α-quartz silicon dioxide (P3221, no. 154), H interstitial paired with a N atom occupying an O lattice site (H_i–N_O), net spin 1 μB at charge +1 and 0 μB at charge 0 | DD-r2SCAN (remark: such barriers missed their lab check, and real ones can be far lower) | classical hole-capture energy barrier from the crossing of the configuration-coordinate curves, initial charge 0: 0.45 eV | non-radiative hole-capture barrier by Marcus theory, starting from charge state 0: 0.35 eV
α-aluminum oxide (R-3c, no. 167), Mo atom occupying an Al lattice site (Mo_Al), net spin 3 μB at charge 0 and 2 μB at charge -1 | DFT-r2SCAN (remark: the carrier changes its orbital on the way; from an extrapolated curve; such barriers missed their lab check, and real ones can be far lower) | classical thermal barrier for electron capture from the 1D configuration-coordinate model, starting charge state 0: 0.00 eV
β-Ga2O3 (C2/m), N on O's site next to a vacancy of Ga, on the Ga site with 4 O neighbours at a mean 1.84 Å and the O site with 3 Ga neighbours at a mean 1.87 Å, net spin 2 μB at charge 0 and 1 μB at charge -1 | DFT-HSE06 (remark: one charge is never the lowest (negative U); such barriers missed their lab check, and real ones can be far lower) | classical thermal barrier for electron capture from the 1D configuration-coordinate model, starting charge state 0: 0.02 eV | Marcus electron-capture barrier, q = 0: 0.01 eV
zinc-blende GaAs (F-43m), O on As's site, net spin 1 μB at charge 0 and 0 μB at charge -1 | HISS (remark: one charge is never the lowest (negative U); one vibration describes it poorly; such barriers missed their lab check, and real ones can be far lower) | classical thermal barrier for electron capture from the 1D configuration-coordinate model, starting charge state 0: 0.00 eV
InGaZnO4 (IGZO) (P2/m, no. 10), missing Ga atom paired with a Sn atom occupying a Ga lattice site (V_Ga–Sn_Ga), with its cations ordered, net spin 2 μB at charge 0 and 1 μB at charge -1 | DFT-r2SCAN (remark: one charge is never the lowest (negative U); the spin is unsure; such barriers missed their lab check, and real ones can be far lower) | classical thermal barrier for electron capture from the 1D configuration-coordinate model, starting charge state 0: 0.61 eV | Marcus electron-capture barrier, q = 0: 0.76 eV | classical hole-capture energy barrier from the crossing of the configuration-coordinate curves, initial charge -1: 0.00 eV | non-radiative hole-capture barrier by Marcus theory, starting from charge state -1: 0.00 eV
zinc blende GeSi, missing Ge atom paired with a B atom occupying a Ge lattice site (V_Ge–B_Ge), an ordered alloy, net spin 1 μB at charge 0 and 0 μB at charge -1 | DD-r2SCAN (remark: the same atoms are lower as another defect; the spin is unsure; a lower electronic state was found; from an extrapolated curve; such barriers missed their lab check, and real ones can be far lower) | classical hole-capture energy barrier from the crossing of the configuration-coordinate curves, initial charge -1: 0.01 eV | non-radiative hole-capture barrier by Marcus theory, starting from charge state -1: 0.02 eV
HfZrO4 (HZO) (Pc, no. 7), Ge atom occupying a Hf lattice site (Ge_Hf), net spin 1 μB at charge +1 and 0 μB at charge 0 | DFT-r2SCAN (remark: the host also self-traps holes; from an extrapolated curve; such barriers missed their lab check, and real ones can be far lower) | classical hole-capture energy barrier from the crossing of the configuration-coordinate curves, initial charge 0: 0.23 eV | non-radiative hole-capture barrier by Marcus theory, starting from charge state 0: 0.25 eV
diamond-cubic germanium (Fd-3m, no. 227), O interstitial paired with Bi on a lattice site (O_i–Bi_Ge), net spin 1 μB at charge 0 and 0 μB at charge -1 | DD-r2SCAN (remark: one charge is never the lowest (negative U); the pair isn't bound at some charges; such barriers missed their lab check, and real ones can be far lower) | classical thermal barrier for electron capture from the 1D configuration-coordinate model, starting charge state 0: 0.00 eV | Marcus electron-capture barrier, q = 0: 0.00 eV | non-radiative hole-capture barrier by Marcus theory, starting from charge state -1: 0.00 eV
m-zirconium dioxide, C interstitial (C_i), net spin 0 μB at charge +4 and 1 μB at charge +3, in a metastable form at charge +3 | DD-r2SCAN (remark: one charge is never the lowest (negative U); the host also self-traps holes; such barriers missed their lab check, and real ones can be far lower) | classical hole-capture energy barrier from the crossing of the configuration-coordinate curves, initial charge +3: 0.23 eV | non-radiative hole-capture barrier by Marcus theory, starting from charge state +3: 0.31 eV
4H-silicon carbide (P63mc, no. 186), P atom occupying a Si lattice site paired with a P atom occupying a C lattice site (P_Si–P_C), on the hexagonal site of C and the quasi-cubic site of Si, net spin 0 μB at charge +2 and 1 μB at charge +1 | DFT-r2SCAN (remark: one charge is never the lowest (negative U); the pair isn't bound at some charges; from an extrapolated curve; such barriers missed their lab check, and real ones can be far lower) | classical thermal barrier for electron capture from the 1D configuration-coordinate model, starting charge state +2: 0.01 eV | Marcus electron-capture barrier, q = +2: 0.00 eV | non-radiative hole-capture barrier by Marcus theory, starting from charge state +1: 0.87 eV
wurtzite gallium(III) nitride, Ta interstitial (Ta_i), net spin 1 μB at charge +2 and 0 μB at charge +1, in a metastable form at charge +2 | DD-r2SCAN (remark: the same atoms are lower as another defect; such barriers missed their lab check, and real ones can be far lower) | classical thermal barrier for electron capture from the 1D configuration-coordinate model, starting charge state +2: 0.27 eV | Marcus electron-capture barrier, q = +2: 0.14 eV
diamond cubic silicon, Se on a lattice site paired with Ge on a lattice site (Se_Si–Ge_Si), net spin 0 μB at charge +2 and 1 μB at charge +1 | DD-r2SCAN (remark: such barriers missed their lab check, and real ones can be far lower) | classical hole-capture energy barrier from the crossing of the configuration-coordinate curves, initial charge +1: 1.89 eV | non-radiative hole-capture barrier by Marcus theory, starting from charge state +1: 1.79 eV
baddeleyite-type hafnia, missing O atom paired with a N atom occupying an O lattice site (V_O–N_O), on the O site with 4 Hf neighbours at a mean 2.20 Å and the O site with 4 Hf neighbours at a mean 2.20 Å, net spin 0 μB at charge -1 and 1 μB at charge -2, in a metastable form at charge -2 | DFT-HSE06 (remark: the pair isn't bound at some charges; such barriers missed their lab check, and real ones can be far lower) | classical thermal barrier for electron capture from the 1D configuration-coordinate model, starting charge state -1: 0.15 eV
MgO (magnesia) (Fm-3m, no. 225), Pb atom occupying a Mg lattice site (Pb_Mg), net spin 0 μB at charge +2 and 1 μB at charge +1 | DFT-r2SCAN (remark: such barriers missed their lab check, and real ones can be far lower) | classical thermal barrier for electron capture from the 1D configuration-coordinate model, starting charge state +2: 0.89 eV | Marcus electron-capture barrier, q = +2: 0.91 eV | classical hole-capture energy barrier from the crossing of the configuration-coordinate curves, initial charge +1: 0.15 eV | non-radiative hole-capture barrier by Marcus theory, starting from charge state +1: 0.10 eV
hexagonal La2O3 (P-3m1), C on O's site, net spin 1 μB at charge +3 and 2 μB at charge +2, in a metastable form at charge +3 | DFT-r2SCAN (remark: one charge is never the lowest (negative U); the host also self-traps holes; from an extrapolated curve; such barriers missed their lab check, and real ones can be far lower) | classical hole-capture energy barrier from the crossing of the configuration-coordinate curves, initial charge +2: 0.01 eV
anatase titania, Cu atom occupying a Ti lattice site (Cu_Ti), net spin 3 μB at charge 0 and 2 μB at charge -1 | DFT-HSE06 (remark: the same atoms are lower as another defect; from an extrapolated curve; such barriers missed their lab check, and real ones can be far lower) | classical thermal barrier for electron capture from the 1D configuration-coordinate model, starting charge state 0: 1.10 eV | Marcus electron-capture barrier, q = 0: 0.72 eV
antiferrodistortive STO, Cd atom occupying a Ti lattice site (Cd_Ti), net spin 1 μB at charge +1 and 0 μB at charge 0, in a metastable form at charge 0 | DD-r2SCAN (remark: depends on the cell's size; may include a distortion of the host itself; such barriers missed their lab check, and real ones can be far lower) | classical thermal barrier for electron capture from the 1D configuration-coordinate model, starting charge state +1: 0.37 eV
zinc-blende ZnSe (F-43m), Ti on Zn's site, net spin 1 μB at charge +1 and 2 μB at charge 0 | DD-r2SCAN (remark: such barriers missed their lab check, and real ones can be far lower) | classical thermal barrier for electron capture from the 1D configuration-coordinate model, starting charge state +1: 0.88 eV | Marcus electron-capture barrier, q = +1: 0.82 eV | classical hole-capture energy barrier from the crossing of the configuration-coordinate curves, initial charge 0: 1.06 eV | non-radiative hole-capture barrier by Marcus theory, starting from charge state 0: 0.96 eV
2H-aluminum nitride, P atom occupying a N lattice site (P_N), net spin 1 μB at charge +3 and 0 μB at charge +2 | DFT-r2SCAN (remark: the same atoms are lower as another defect; one charge would lose its carrier to a band; such barriers missed their lab check, and real ones can be far lower) | classical hole-capture energy barrier from the crossing of the configuration-coordinate curves, initial charge +2: 0.28 eV | non-radiative hole-capture barrier by Marcus theory, starting from charge state +2: 0.27 eV
rutile SnO2 (P42/mnm), N on O's site, net spin 1 μB at charge +4 and 2 μB at charge +3, in a metastable form at charge +3 | HISS (remark: it has rearranged away from the named sites; the same atoms are lower as another defect; one charge is never the lowest (negative U); from an extrapolated curve; such barriers missed their lab check, and real ones can be far lower) | classical thermal barrier for electron capture from the 1D configuration-coordinate model, starting charge state +4: 0.00 eV | Marcus electron-capture barrier, q = +4: 0.00 eV | non-radiative hole-capture barrier by Marcus theory, starting from charge state +3: 0.99 eV
bixbyite indium(III) oxide, missing O atom paired with a missing In atom (V_O–V_In), on the In site with 6 O neighbours at a mean 2.19 Å, net spin 1 μB at charge 0 and 0 μB at charge -1 | DFT-r2SCAN (remark: one charge is never the lowest (negative U); such barriers missed their lab check, and real ones can be far lower) | classical thermal barrier for electron capture from the 1D configuration-coordinate model, starting charge state 0: 0.00 eV | Marcus electron-capture barrier, q = 0: 0.02 eV
ZnTe (F-43m), vacancy of Zn, net spin 1 μB at charge -1 and 0 μB at charge -2 | DD-r2SCAN (remark: from an extrapolated curve; such barriers missed their lab check, and real ones can be far lower) | classical hole-capture energy barrier from the crossing of the configuration-coordinate curves, initial charge -2: 0.53 eV | non-radiative hole-capture barrier by Marcus theory, starting from charge state -2: 0.32 eV
C (Fd-3m), Be on C's site next to a vacancy of C, net spin 2 μB at charge -2 and 1 μB at charge -3 | DFT-r2SCAN (remark: an unsure charge correction; the carrier changes its orbital on the way; such barriers missed their lab check, and real ones can be far lower) | classical thermal barrier for electron capture from the 1D configuration-coordinate model, starting charge state -2: 0.03 eV | Marcus electron-capture barrier, q = -2: 0.03 eV
zinc blende cadmium telluride (F-43m, no. 216), Mo atom occupying a Cd lattice site (Mo_Cd), net spin 3 μB at charge +1 and 4 μB at charge 0 | DFT-HSE06 (remark: from an extrapolated curve; such barriers missed their lab check, and real ones can be far lower) | classical thermal barrier for electron capture from the 1D configuration-coordinate model, starting charge state +1: 0.10 eV | classical hole-capture energy barrier from the crossing of the configuration-coordinate curves, initial charge 0: 0.27 eV